| formula | symmetry | theory | result |
|---|---|---|---|
| Ba₂AgRuO₆ | #59 | DFT (r2SCAN) | 2p-projected electron count per O site in the occupied bands 5.0; occupied O 2p band centre relative to EF -2.89 eV |
| K₃Na₂ZnF₉ | #164 | DFT (r2SCAN) | ρλ along the worst axis 264 ×10⁻¹⁶ Ω m²; degree of spin polarization of the current -100 % |
| TlAgFe₂Cl₈ | #148 | r²SCAN+U+rVV10 | largest spin magnetic moment in an atom-centered sphere 3.87 μ_B |
| CmSi₂ | #141 | DFT (r2SCAN) | Cm 6d electron count per atom (filled states) 2.5; band center ε_6d − EF of occupied Cm states -3.35 eV; Cm 5f electron count per atom (filled states) 7.2; band center ε_5f − EF of occupied Cm states -3.55 eV; 3p-projected electron count per Si site in the occupied bands 2.7; occupied Si 3p band centre relative to EF -4.29 eV |
| AlHf₄S₈ | #216 | DFT (r2SCAN) | bare conduction-electron plasma energy Ep 2.28 eV; lowest plasmon energy 20.24 eV; solar absorptance αs (opaque) 71 %; luminous transmittance T_lum for a 10 nm thin film 83 %; ⟨ε2^inter⟩ (800–2500 nm) 8.4 |
| Y₃Fe₂B₂N₃ | #139 | DFT (r2SCAN) | Fe atomic magnetic moment μ(Fe) 1.91 μ_B; B atomic magnetic moment μ(B) -0.05 μ_B |
| ScNi₂Ga | #225 | DFT (r2SCAN) | shear elastic modulus 56.6 GPa; E-modulus 150 GPa; negative ratio of transverse to axial strain 0.33; density 7.18 g/cm³; B 147 GPa; Ranganathan–Ostoja-Starzewski anisotropy index 0.71 |
| K₂PdCl₄ | #123 | r²SCAN+rVV10 | ⟨q_Bader⟩(K) 0.86 e; ⟨q_Bader⟩(Pd) 0.63 e; ⟨q_Bader⟩(Cl) -0.59 e |
| WNi₄Cu | #12 | DFT (r2SCAN) | dNN(Ni–Ni) 2.51 Å; distance between the nearest nickel and copper atoms 2.52 Å; distance between the nearest tungsten and nickel atoms 2.52 Å |
| KSrYCl₆ | #163 | r²SCAN+rVV10 | Vzz at the K nucleus 0.49 ×10²¹ V/m²; quadrupole asymmetry parameter for potassium 0.00; unsigned quadrupole coupling constant (QCC) of K 0.715 MHz; frequency of the uppermost K NQR line 0.357 MHz; Vzz at the Sr nucleus 2.61 ×10²¹ V/m²; quadrupole asymmetry parameter for strontium 0.00 |
| Ag₃PtBr₆F₂ | #12 | r²SCAN+rVV10 | calculated E_gap 0.00 eV |
| FeVSe4 | Cm | r²SCAN+rVV10 | logarithmic volume derivative of the magnetic moment 1.36; B 29.5 GPa |
| RuMo₂Te₄ | #2 | hybrid DFT (HSE06) | calculated smallest direct band-gap energy Eg,dir 0.44 eV; calculated band gap with SOC 0.20 eV; calculated minimum vertical band gap in the presence of SOC 0.25 eV |
| HfFe4Al8 | I4/mmm | DFT (r2SCAN) | bulk elastic modulus 132 GPa |
| CaTiRuO₆ | #147 | DFT (r2SCAN) | plasma energy ħω_p 0.62 eV; r.m.s. Fermi speed 0.63 ×10⁵ m/s; ρλ 88.0 ×10⁻¹⁶ Ω m²; minimum plasma frequency 0.60 eV; largest intraband plasma frequency 0.63 eV; resistivity–mean free path product along the best axis 83.5 ×10⁻¹⁶ Ω m² |
| VMnCoRu | F-43m | DFT (r2SCAN) | CIELAB lightness 85; a* (CIELAB colour) -3; CIELAB b* -1; chroma C* 3 |